First-principles data

r²SCAN+rVV10 with HSE06 band edges run on orthorhombic P2O5(100) grown on rhombohedral Al2O3(01-12) finished: valence band offset E_v(P2O5) − E_v(Al2O3) = -3.42 eV, conduction band offset E_c(P2O5) − E_c(Al2O3) = -4.01 eV
r²SCAN+rVV10 with HSE06 band edges run on Fm-3m BaF2(111) on Fm-3m SnTe(111) finished: valence band offset E_v(BaF2) − E_v(SnTe) = -5.25 eV, conduction band offset E_c(BaF2) − E_c(SnTe) = 3.33 eV